Computed values

free-standing brookite TiO2(100) slab with 6 cation layers, indexed on a 9.2 × 5.4 × 5.1 Å cell, with 1 × (O added as a peroxide) on each face per 28 Å² cell by r²SCAN on r²SCAN+rVV10 geometries (remark: not checked against measurements; these methods wrongly put other TiO2 phases below rutile) -> total energy referenced to the bulk P42/mnm rutile phase and isolated O2 molecules (T = 0 K) 387.4 meV per cation, bulk energy of the corresponding polymorph with respect to rutile (P42/mnm) -28.7 meV per cation